AlGaAsP (Pmm2, No. 25) (+1.2% biaxial strain in the (010) plane) was studied in r2SCAN meta-GGA (remark: doubtful), where its mean electron mass equals 0.36 m_e.

Zn3N2O8 (P2_1/c, No. 14) was studied in SCAN, where its mean electron mass equals 0.40 m_e.

Within r2SCAN meta-GGA, Sc2LuAlO6 (P-6m2, No. 187) (at 3 GPa) is found to have a mean electron mass of 0.59 m_e.

ZrPtS4 (P2/m, No. 10) was studied in PBE+D3(BJ), where its mean electron mass equals 0.44 m_e.

SnGe3O8 (P3m1, No. 156) (on the lattice of SnSi3O8) was studied in DFT (PBE), where its mean electron mass equals 0.47 m_e.

In the lab, SiC (alpha, wurtzite, P63mc) shows an electron mass of 0.6 m_e (300 K). 24R-silicon carbide was studied in DFT (PBEsol), where its mean electron mass equals 0.45 m_e.

Within DFT-LDA, CdAlS2Cl (P2/m, No. 10) (on the lattice of CdScS2Cl) is found to have a mean electron mass of 0.18 m_e.

Mg2Sb3AsO12 (Cmm2, No. 35) was studied in DFT (PBEsol), where its mean electron mass equals 0.27 m_e.

Within DFT-LDA, SrPbZr2O6 (Pmm2) (remark: doubtful) is found to have a mean electron mass of 1.12 m_e.

SiGe (C2/c, No. 15) (at 2 GPa) was studied in GFN1-xTB (tight binding) (remark: doubtful: the gap is so narrow that the bands may be inverted), where its mean electron mass equals 0.30 m_e.

GeHf2O6 (C222, No. 21) (-2% biaxial strain in the (100) plane) was studied in PW91, where its mean electron mass equals 0.66 m_e.

CdI2-type hafnium disulfide (-2% uniaxial strain along [1-100]) was studied in DFT-LDA, where its mean electron mass equals 0.47 m_e.

Within DFT (PBEsol), Cd3SeTe2 (Cm, No. 8) (+1% uniaxial strain along [001], other dimensions held) (remark: doubtful: the differences between the cells may be largely numerical noise or rounding) is found to have a mean electron mass of 0.05 m_e.

indium(I) iodide (Cmcm, No. 63) (-0.8% uniaxial strain along [010]) was studied in r2SCAN meta-GGA, where its mean electron mass equals 0.25 m_e.

ScAlN2 (R3m, No. 160) (+1.5% biaxial strain in the (10-10) plane, other dimensions held) was studied in DFT (PBEsol) (remark: doubtful), where its mean electron mass equals 1.82 m_e.

Within vdW-DF, CaPbSn2O6 (Amm2) is found to have a mean electron mass of 0.22 m_e.

Within DFT (PBEsol), NaAgCl2 (P-3m1) (-2.25% biaxial strain in the (0001) plane, other dimensions held) is found to have a mean electron mass of 0.39 m_e.

magnesium orthosilicate (Fd-3m, No. 227) was studied in DFT (PBEsol), where its mean electron mass equals 0.38 m_e.

Within DFT (PBE), Ge2STe (Cm, No. 8) (-3% biaxial strain in the (100) plane, other dimensions held) (remark: doubtful) is found to have a mean electron mass of 0.27 m_e.

zinc-blende AlP (F-43m) was studied in revPBE, where its mean electron mass equals 0.34 m_e.

GaBP2 (R3m) was studied in r2SCAN meta-GGA, where its mean electron mass equals 0.31 m_e.

Within r2SCAN+rVV10, TaVMoO8 (Cm, No. 8) is found to have a mean electron mass of 1.24 m_e.

NiPS3 (C2/m) (+6.75% shear strain between [100] and [010]) was studied in PBE+D3(BJ) (remark: doubtful: the k-points may have missed a band edge, or a crossing of bands), where its mean electron mass equals 1.29 m_e.

Within vdW-DF, Sc3GaO6 (R3, No. 146) (+1.5% biaxial strain in the (11-20) plane) (remark: doubtful) is found to have a mean electron mass of 1.80 m_e.

Cd2Zn2S3Se (P3m1, No. 156) was studied in DFT (PBE), where its mean electron mass equals 0.12 m_e.

Within DFT (PBE), a 2D sheet of MoSSe (+1.5% uniaxial strain in its plane, at right angles to a shortest lattice vector, other dimensions held) is found to have a mean electron mass of 0.49 m_e.

beta-GaAlO3 was studied in vdW-DF2, where its mean electron mass equals 0.33 m_e.

SiGeO4 (P2_1, No. 4) (+3% biaxial strain in the (001) plane) was studied in DFT (PBE), where its mean electron mass equals 0.56 m_e.

Within r2SCAN meta-GGA, ScLuAl2O6 (P2_1/c, No. 14) is found to have a mean electron mass of 0.55 m_e.

Within r2SCAN meta-GGA, La2LuAlO6 (C2/m, No. 12) (-3.6% uniaxial strain along [010], other dimensions held) is found to have a mean electron mass of 1.10 m_e.

Hf3GeO8 (P-43m, No. 215) (+2% biaxial strain in the (111) plane) was studied in vdW-DF, where its mean electron mass equals 1.63 m_e.

Zn4SnSiO8 (F-43m, No. 216) was studied in DFT (PBE), where its mean electron mass equals 0.23 m_e.